Simulation summary

Crystal	Symmetry	Case	Theory	Result
Co4B6O13	I-43m	-	r2SCAN+U	E_form -2.24 eV atom⁻¹
Au2In	Pnma	non-spin-polarized	r²SCAN	B_0 83 GPa
Sc3TeI7	P3m1	-	vdW-DF-cx	V/N 35.1 Å³/atom
LiAlGe	F-43m	-	HSE	bulk modulus calculated with the HSE06 hybrid functional 63 GPa; HSE06 shear modulus G 58 GPa; Young's modulus calculated with HSE06 133 GPa
NaVWO6	P-1	-	r²SCAN	E_form -2.41 eV atom⁻¹
sodium tetraselenophosphate	P-421c	gap: G0W0, wavelength: 365, thickness: 500	an independent-particle absorption spectrum (r2SCAN, shifted to G0W0's gap)	calculated optical absorption edge minus bandgap 1.07 eV; optical constant n at 365 nm 2.36; birefringence Δn at 365 nm 0.014
Ba2CoTaO6	R-3m	-	r2SCAN+U	E_form -2.82 eV atom⁻¹
MgAlZrN3	R3m	-	HSE	calculated minimum direct band gap 3.34 eV